Simulation summary

With r2SCAN meta-GGA, we obtain for MgGa₂GeN₄ [I-42m, tetragonal] a 4p orbital population per Ge atom (occupied states) of 1.2, a VBM-referenced center of mass of the occupied Ge 4p partial DOS of -3.72 eV, a 2p orbital population per N atom (occupied states) of 4.4 and a VBM-referenced center of mass of the occupied N 2p partial DOS of -2.46 eV.